Within r2SCAN meta-GGA, an extra Br atom in amorphous MoN (in one cell, at the most stable site, with nearby atoms Mo 2.51, Mo 2.52, Mo 2.60, N 2.64, Mo 2.67, N 2.72 Å away) (remark: a most stable site has a host atom moved to another place, and a lower one may have been missed; a learned potential made the glass) is found to have a partial charge on bromine from Bader analysis of -0.52 e, an approximate partial volume of Br of 11.1 Å³ and a largest displacement of any host atom (here N) of 2.93 angstrom. Within r2SCAN on r2SCAN+rVV10 geometries, a Br atom (in Br5Ta; bonded to Ta; accepting 2 H bonds from O; one of 5 alike) of reacted TaBr5 (turned into Br5HOTa (with OH from the slab, with no bond to the surface)) on (0001)-oriented α-Al$_2$O$_3$ with its surface hydroxylated to 15.3 bridging OH per nm² (0.73 nm⁻² coverage) (remark: other products may be lower) is found to have an initial-state Bader charge of Br (no core hole) of -0.54 e, a net Bader charge of the core-ionized bromine atom, core-hole charge included of 0.08 e, a number of electrons gained by the adsorbate on core-hole formation from Bader analysis, which overestimates the charge transfer of 0.13 and a max–min spread in initial-state Br 3d5/2 chemical shifts among like atoms of 0.50 eV. Within r2SCAN meta-GGA, interstitial Br in RuSi (Pm-3m) (another low site, Br takes a site of Si and pushes that atom out, Br next to 8 Ru and 7 Si, host Si displaced off the lattice sites, 0.13 Å from the nearest ideal Si site) is found to have a q$_{Bader}$(Br) of -0.30 e and a QTAIM atomic basin volume of Br of 14.7 Å³.